Computed values

Pd3Nb2Te8 [Pbam]
functional: PBEsol
formation energy: -0.4 eV/atom

rock-salt ZrC [Fm-3m]
functional: AM05
formation energy: -0.9 eV/atom
experimental value: formation enthalpy = -48.5 kcal/mol, or -1.05 eV/atom (298 K)

In5C3N [P63mc]
functional: PBEsol
formation energy: 0.8 eV/atom

PdCoGaAl [P4mm]
functional: SevenNet-l3i5 (machine-learned potential)
formation energy: -0.6 eV/atom

Ga4Al4P3As5 [Pm]
functional: MACE-MPA-0 (machine-learned potential)
formation energy: -0.5 eV/atom

SrHoNi2O5 [P4/mmm]
functional: PBE+U
formation energy: -2.3 eV/atom

Sc3Al2BN6 [C2/m]
functional: MACE-MPA-0 (machine-learned potential)
formation energy: -1.2 eV/atom

NaBiO2 [C2/m]
functional: r2SCAN
remark: doubtful: it includes the strain energy of another functional's geometry
formation energy: -1.4 eV/atom

Li8TiGeO8 [Amm2]
functional: PBE
formation energy: -2.2 eV/atom

Ni3AgN [Pm-3m]
functional: PBEsol
formation energy: -0.1 eV/atom

MgSnN2 [R3m]
functional: MACE-MPA-0 (machine-learned potential)
formation energy: -0.3 eV/atom

Eu5Si2Bi2 [Cmce]
functional: PBE+U
formation energy: -0.6 eV/atom

FeReS4 [P2/m]
functional: PBEsol
formation energy: -0.5 eV/atom

TaTe4 [P4/mcc]
functional: r2SCAN
remark: doubtful: it includes the strain energy of another functional's geometry
formation energy: -0.3 eV/atom

K2SbNbO6 [Pmm2]
functional: r2SCAN
formation energy: -2.3 eV/atom

In6AlSb2As5 [Cm]
functional: LDA
remark: doubtful: it includes the strain energy of another functional's geometry
formation energy: -0.2 eV/atom